scheelite-type YVO₄
functional: DFT (LDA)
theoretical widest gap near the Fermi level: 2.724 eV
theoretical gap between filled and empty levels: 2.724 eV
expt.: YVO4 (I41/amd): band gap = 3.8 eV

In2GaAlSb4 [P-4m2], Tl substituting for In (site 2 of 3), 1 in 8
functional: HSEsol
theoretical widest gap near the Fermi level: 0.714 eV
theoretical gap between filled and empty levels: 0.714 eV